{"formula": "bare W(110)", "case": "ordered monolayer of the phosphonic acid C11H23O3P (R-PO(OH)2 → RPO3H* + ½ H2, R = undec-10-enyl)", "xc": "BEEF-vdW on rev-vdW-DF2 geometries", "remark": "not checked against measurements; a small difference, which magnifies errors", "reaction energy per added molecule (on going from 3.54 to 4.04 per nm², negative if favourable) [eV]": -2.8, "reaction energy per added molecule (on going from 4.04 to 4.72 per nm², negative if favourable) [eV]": -3.6}
{"formula": "clean platinum (111) surface", "case": "ordered monolayer of the amine C8H19N (R-NH2 → RNH2*, R = octyl)", "xc": "rev-vdW-DF2", "remark": "not checked against measurements; a small difference, which magnifies errors", "reaction energy per added molecule (on going from 3.75 to 4.28 per nm², negative if favourable) [eV]": -1.0, "reaction energy per added molecule (on going from 4.28 to 5.00 per nm², negative if favourable) [eV]": -0.9}
{"formula": "bare NiAl(110) surface", "case": "ordered monolayer of the thiol C6H6S (R-SH → RS* + ½ H2, R = phenyl)", "xc": "r2SCAN+rVV10 on rev-vdW-DF2 geometries", "remark": "not checked against measurements; a small difference, which magnifies errors", "reaction energy per added molecule (on going from 3.46 to 4.33 per nm², negative if favourable) [eV]": -1.6}
{"formula": "bare Ni(111)", "case": "ordered monolayer of the amine C18H39N (R-NH2 → RNH2*, R = octadecyl)", "xc": "BEEF-vdW on rev-vdW-DF2 geometries", "remark": "not checked against measurements; a small difference, which magnifies errors", "reaction energy per added molecule (on going from 3.85 to 4.81 per nm², negative if favourable) [eV]": -1.2, "reaction energy per added molecule (on going from 4.81 to 5.50 per nm², negative if favourable) [eV]": -0.8}
{"formula": "HfO2(-111) (monoclinic, clean surface)", "case": "ordered monolayer of the carboxylic acid C8H8O2 (R-COOH → RCOO* + H*, R = benzyl, H* on a surface anion)", "xc": "BEEF-vdW on rev-vdW-DF2 geometries", "remark": "not checked against measurements; a small difference, which magnifies errors", "reaction energy per added molecule (on going from 2.29 to 4.58 per nm², negative if favourable) [eV]": -1.0}
{"formula": "bare AlN(10-10) surface", "case": "ordered monolayer of the phosphonic acid C4H11O3P (R-PO(OH)2 → RPO3H* + H*, R = butyl, H* on a surface anion)", "xc": "BEEF-vdW on rev-vdW-DF2 geometries", "remark": "not checked against measurements; a small difference, which magnifies errors; at one density or more, protons moved, so the layer isn't quite the equation's product; at one density or more, the molecules pull a cation off the surface, and may etch it", "reaction energy per added molecule (on going from 3.24 to 4.32 per nm², negative if favourable) [eV]": -2.9}
{"formula": "clean gold (111) surface", "case": "ordered monolayer of the amine C6H7N (R-NH2 → RNH2*, R = phenyl)", "xc": "r2SCAN+rVV10 on rev-vdW-DF2 geometries", "remark": "not checked against measurements; without the herringbone reconstruction; a small difference, which magnifies errors; at one density or more, not every molecule is bonded to the surface", "reaction energy per added molecule (on going from 3.43 to 3.92 per nm², negative if favourable) [eV]": -1.5}
{"formula": "ZrO2(001) (monoclinic, clean surface)", "case": "ordered monolayer of the phosphonic acid C10H6F17O3P (R-PO(OH)2 → RPO3H* + H*, R = 1H,1H,2H,2H-perfluorodecyl, H* on a surface anion)", "xc": "optB88-vdW on rev-vdW-DF2 geometries", "remark": "not checked against measurements; the surface may rebuild to a lower form; a small difference, which magnifies errors; at one density or more, protons moved, so the layer isn't quite the equation's product; at one density or more, includes a rearrangement of the surface; at one density or more, the reference surface relaxed to a lower form", "reaction energy per added molecule (on going from 1.86 to 2.48 per nm², negative if favourable) [eV]": -3.7}